Computed values

We ran r²SCAN+rVV10//rev-vdW-DF2 on hydrogen transfer from adsorbed CH₃CH₂CH₂ to the Si-terminated (101̄1) surface of hexagonal MoSi₂ to form adsorbed CH₃CH₂CH (remark: the same calculation in rev-vdW-DF2 missed its lab check) and found that its transition-state energy relative to the adsorbed reactant is 0.82 eV.